{"compound": "Ge + Kr system (two neutral atoms in free space)", "system": "energies in the center-of-mass system, collision at zero impact parameter, lowest state found", "method": "scalar-relativistic LDA", "remark": "not checked against measurements", "internuclear separation at closest approach for E = 1 eV [Å]": 2.140, "internuclear separation at closest approach for E = 3 eV [Å]": 1.931, "internuclear separation at closest approach for E = 10 eV [Å]": 1.652, "internuclear separation at closest approach for E = 30 eV [Å]": 1.378, "internuclear separation at closest approach for E = 100 eV [Å]": 1.075, "internuclear separation at closest approach for E = 300 eV [Å]": 0.824}
{"compound": "Al + Ag system (two neutral atoms in free space)", "system": "energies in the center-of-mass system, collision at zero impact parameter, lowest state found", "method": "scalar-relativistic LDA", "remark": "not checked against measurements", "internuclear separation at closest approach for E = 1000 eV [Å]": 0.524, "internuclear separation at closest approach for E = 3000 eV [Å]": 0.3539}
{"compound": "Ca + Ga system (two neutral atoms in free space)", "system": "energies in the center-of-mass system, collision at zero impact parameter, lowest state found", "method": "scalar-relativistic CCSD(T)", "remark": "not checked against measurements", "internuclear separation at closest approach for E = 1000 eV [Å]": 0.521, "internuclear separation at closest approach for E = 3000 eV [Å]": 0.3529}
{"compound": "Fe + Y system (two neutral atoms in free space)", "system": "energies in the center-of-mass system, collision at zero impact parameter, lowest state found", "method": "scalar-relativistic LDA", "remark": "not checked against measurements", "internuclear separation at closest approach for E = 1000 eV [Å]": 0.585, "internuclear separation at closest approach for E = 3000 eV [Å]": 0.4061}
{"compound": "Sb + Pb system (two neutral atoms in free space)", "system": "energies in the center-of-mass system, collision at zero impact parameter, lowest state found", "method": "scalar-relativistic MP2", "remark": "not checked against measurements", "internuclear separation at closest approach for E = 300 eV [Å]": 1.045}
{"compound": "Se + Sb system (two neutral atoms in free space)", "system": "energies in the center-of-mass system, collision at zero impact parameter, lowest state found", "method": "scalar-relativistic PBE0", "remark": "not checked against measurements", "internuclear separation at closest approach for E = 1000 eV [Å]": 0.668, "internuclear separation at closest approach for E = 3000 eV [Å]": 0.472}
{"compound": "Cu + Ba system (two neutral atoms in free space)", "system": "energies in the center-of-mass system, collision at zero impact parameter, lowest state found", "method": "scalar-relativistic PBE0", "remark": "not checked against measurements", "internuclear separation at closest approach for E = 1 eV [Å]": 2.042, "internuclear separation at closest approach for E = 3 eV [Å]": 1.877, "internuclear separation at closest approach for E = 10 eV [Å]": 1.623, "internuclear separation at closest approach for E = 30 eV [Å]": 1.373, "internuclear separation at closest approach for E = 100 eV [Å]": 1.099, "internuclear separation at closest approach for E = 300 eV [Å]": 0.874}
{"compound": "Co + Pb system (two neutral atoms in free space)", "system": "energies in the center-of-mass system, collision at zero impact parameter, lowest state found", "method": "scalar-relativistic PBE0", "remark": "not checked against measurements", "internuclear separation at closest approach for E = 300 eV [Å]": 0.898, "internuclear separation at closest approach for E = 1000 eV [Å]": 0.664, "internuclear separation at closest approach for E = 3000 eV [Å]": 0.4862}
{"compound": "neutral Os atom interacting with a second neutral Os atom in vacuum", "system": "energies in the center-of-mass system, collision at zero impact parameter, lowest state found", "method": "scalar-relativistic LDA", "remark": "not checked against measurements", "internuclear separation at closest approach for E = 300 eV [Å]": 0.991, "internuclear separation at closest approach for E = 1000 eV [Å]": 0.767, "internuclear separation at closest approach for E = 3000 eV [Å]": 0.583}
{"compound": "B + Pd system (two neutral atoms in free space)", "system": "energies in the center-of-mass system, collision at zero impact parameter, lowest state found", "method": "scalar-relativistic CCSD(T)", "remark": "not checked against measurements; less sure, as one determinant describes the pair poorly", "internuclear separation at closest approach for E = 100 eV [Å]": 0.787}
{"compound": "Tc + In system (two neutral atoms in free space)", "system": "energies in the center-of-mass system, collision at zero impact parameter, lowest state found", "method": "scalar-relativistic LDA", "remark": "not checked against measurements", "internuclear separation at closest approach for E = 1000 eV [Å]": 0.699, "internuclear separation at closest approach for E = 3000 eV [Å]": 0.501}
{"compound": "an isolated pair of neutral Li and Nb atoms", "system": "lowest electronic state found, head-on collision, by centre-of-mass energy", "method": "scalar-relativistic MP2", "remark": "not checked against measurements", "internuclear separation at closest approach for E = 1000 eV [Å]": 0.3138, "internuclear separation at closest approach for E = 3000 eV [Å]": 0.1803}